DFT results

1. interstitial H in amorphous Ga-Zn-O with an Ga/Zn atomic ratio of 1/2: HISS (remark: a learned potential made the glass; the activation energy is too high, to judge by measurements) σ(Em) for long-range migration from the deepest site, over samples, q = +1 0.19 eV